DFT results

TiV₄W (F4̄3m, cubic) (biaxially strained by +1% in the (001) plane) was studied in HSE06 (remark: doubtful: the cells may differ in a second way, such as a distortion that only some of them made, so their differences needn't come from the stated change), where its density of states within about 0.2 eV of the Fermi level equals 0.717 states/eV per atom, its energy relative to the unstrained cell equals -5.561 meV/atom and its mean in-plane stress, positive in tension equals -0.235 GPa.
CaPt4Ag (F-43m) was studied in HSE06, where its density of states within about 0.2 eV of the Fermi level equals 0.421 states/eV per atom.
Within r²SCAN, AuIn2 (Fm-3m) (+1.6% uniaxial strain along [111], other dimensions held) is found to have a density of states within about 0.2 eV of the Fermi level of 0.338 states/eV per atom, a mean Fermi velocity of 11.93 10⁵ m/s, an energy relative to the unstrained cell of 1.272 meV/atom and a uniaxial stress, positive in tension of 1.289 GPa.
TaTi₅C₃ (R3, rhombohedral) was studied in HSE06, where its density of states within about 0.2 eV of the Fermi level equals 0.656 states/eV per atom.
Within HSE06, V₃Nb (P4/mmm, tetragonal) (at the lattice parameters of V₃W) is found to have a density of states within about 0.2 eV of the Fermi level of 1.306 states/eV per atom and a mean Fermi velocity of 4.565 10⁵ m/s.
ZrLiAg (P4/nmm, tetragonal) was studied in LDA, where its density of states within about 0.2 eV of the Fermi level equals 0.471 states/eV per atom.
Within HSE03, CsAg₅Bi₂ (P3m1, trigonal) is found to have a density of states within about 0.2 eV of the Fermi level of 0.264 states/eV per atom.
La2GaAl (R3m) was studied in r²SCAN+D3(BJ), where its density of states within about 0.2 eV of the Fermi level equals 0.657 states/eV per atom, its mean Fermi velocity equals 3.695 10⁵ m/s, its shear modulus (Hill average) equals 16.50 GPa, its Young's modulus (Hill average) equals 42.48 GPa, its elastic constant C11 equals 63.32 GPa and its elastic constant C12 equals 11.45 GPa.